Calculated properties

Crystal	Symmetry	Case	Theory	Remark	Result
low-density a-InGaZnO4 (ρ = 5.24 g/cm³)	-	O atom (bonded to 1 In, 1 Ga and 1 Zn; 3.48 Å from the defect) at interstitial H (charge -1; as a hydroxyl; nearest metals Ga at 2.5 Å, Ga at 2.7 Å, In at 2.7 Å, Ga at 3.3 Å and Zn at 3.3 Å)	DFT-r2SCAN	not checked against measurements; a learned potential made the glass; metals trap two of the electrons, and in HSE06 such forms are almost never as stable as charge +1; includes a lasting rearrangement of the glass; without the cell's charged background, about 0.2 eV higher per unit of positive charge; with the core hole its sign may differ	initial-state chemical shift of the O 1s binding energy from its mean in the defect-free film -0.16 eV; defect-induced initial-state shift in the O 1s binding energy of the same atom 0.09 eV
4H-SiC	P63mc	Cl on C's site next to interstitial H, 4H polytype, charge -1, spin 1/2, on the hexagonal site of C, about C1 symmetry, nucleus: C with 4 Si at 1.88 to 1.91 Å, 4.4 Å from the atom with the most spin	r2SCAN on HSE06 geometries	-	spin density integrated over the atom's Voronoi cell 0.017 electrons
CuAu-ordered GaAlAs2	P-4m2, #115	Na(i), ordered alloy	DFT-r2SCAN	this charge state isn't settled	Bader charge on Na for defect charge state q = -1 0.80 e
alpha-cristobalite SiO2 (101) surface carrying 4.9 × 10¹⁴ single silanols/cm²	-	band of the torsion of OH bonded to Si (the higher in wavenumber of 2 such; one mode per cell) at the reacting site after the step O-Hf(C5H5)(NMe2)2* → O-HfH(C5H5)(NMe2)* + MeN=CH2 (earlier: HfCp(NMe2)3 binds at O-H and loses NMe2 as HNMe2), in-plane cell area of 1.6 nm²	r2SCAN+rVV10	the product may have lower forms; less sure, as it couples to atoms that were held	share of the assigned vibration in the band 65 %